DFT (r2SCAN) gives hexagonal Mn5Si3 (P6_3/mcm) a net magnetization of 1.75 μB per atom.